PBEsol run on N diffusion along the Σ5 (310)[001] symmetric tilt grain boundary in bcc Ta (remark: the same calculation in r2SCAN missed its lab check) finished: [001] diffusion activation energy, migration plus any defect formation = 1.31 eV, [1-30] diffusion activation energy, migration plus any defect formation = 1.31 eV, activation energy in the easiest direction minus the bulk value = -0.24 eV, difference between grain-boundary and bulk activation energies plus segregation energy (lowest-barrier direction) = -0.77 eV
HSE06 ΔSCF on r2SCAN+rVV10 geometries run on pristine anatase TiO2(101), surface Ti atom (bonded to 5 O, and to O of the adsorbate; 0.8 Å below the adsorbate-free surface's top heavy atom) beside intact adsorbed O3, surface coverage 0.86 nm⁻² (remark: less sure for a transition metal in a compound) finished: ΔBE(Ti 2p3/2) vs. the substrate peak = -0.06 eV